DFT results

When a free-standing (001) slab of polar orthorhombic (Pca21) ZrO2 with 6 cation layers (polar c axis, -3% in-plane biaxial strain, unpassivated, face labels refer to the polarization before relaxation) is calculated with HSE06 on r²SCAN+rVV10 geometries (remark: not checked against measurements; the film left that phase as it relaxed, and what it became depends on the search), the (E_slab − N·E_bulk)/(2A), with E_bulk at the same strain as the slab is 1.200 J m⁻², the energy above the unstrained bulk P21/c phase is 461.2 meV per cation and the vacuum level on the side the polarization points toward minus that on the opposite side is 0.00 eV.

We ran r²SCAN on r²SCAN+rVV10 geometries on a free-standing (001) slab of polar orthorhombic (Pca21) Hf0.5Zr0.5O2 with 6 cation layers (slab with 1 H2O taken up per side in a 26 Å² cell, c as the polar axis, Hf planes alternating with Zr planes, positive/negative faces defined as cut) (remark: not checked against measurements; the film left that phase as it relaxed, and what it became depends on the search) and found that its slab energy in excess of the bulk crystal and free H2O at 0 K, divided by the total area of both surfaces is 0.518 J m⁻² and its total energy referenced to the bulk monoclinic (P21/c) crystal and isolated H2O molecules at T = 0 K is 197.9 meV per cation.

When a free-standing (101) slab of polar orthorhombic (Pca21) HfO2 with 8 cation layers (polar axis along c, 5 H2O adsorbed on each surface per 36 Å² cell) is calculated with r²SCAN on r²SCAN+rVV10 geometries (remark: not checked against measurements; includes the effect of the field from its faces' net charge; it may have no barrier to the lower form; only metastable), the slab energy in excess of the bulk crystal and free H2O at 0 K, divided by the total area of both surfaces is -0.558 J m⁻² and the total energy referenced to the bulk monoclinic (P21/c) crystal and isolated H2O molecules at T = 0 K is -96.9 meV per cation.